DFT results

HSE06 hybrid DFT run on CdRu2Sc3 [P4/mmm, #123] finished: G_Hill = 47.36 GPa, E_VRH = 122.5 GPa, elastic stiffness constant C11 = 207.1 GPa, elastic stiffness constant C12 = 71.49 GPa, elastic stiffness constant C13 = 66.96 GPa, elastic stiffness constant C33 = 108.5 GPa
DFT (PBEsol) run on C3Hf2Ta2 [I4/mmm, #139] (remark: without LO-TO splitting) finished: highest phonon wavenumber at q = 0 (without LO–TO splitting) = 715 cm^-1
r2SCAN meta-GGA run on Co2P2Sr [P3221, #154], constrained to the SrIr2P2 lattice (remark: without LO-TO splitting) finished: highest phonon wavenumber at q = 0 (without LO–TO splitting) = 341 cm^-1
r2SCAN meta-GGA run on GeLaMn [P4/nmm, #129] (remark: doubtful: it relaxed to a cell whose proportions differ from the given one's by over 8%) finished: net spin moment = 1.3 μB per atom
HSE06 hybrid DFT run on Cu2Se3Si [Imm2, #44], at 1 gigapascals (remark: doubtful) finished: calculated bandgap energy = 0.6 eV
vdW-DF-cx run on S3Sb2 [R-3m, #166] finished: calculated smallest valence-to-conduction band gap at the same k-point = 0.489 eV; vs observed: S3Sb2 (Pnma): smallest direct gap = 1.72 eV (single crystal, direct, optical absorption)
PET-OMat-S (machine-learned potential) run on Al5GaN6 [P3m1, #156], uniaxially strained by -2% along [0001] finished: mean atomic volume = 11 A^3/atom
DFT-LDA run on Hg7SeTe6 [R3m, #160] finished: mean atomic volume = 33 A^3/atom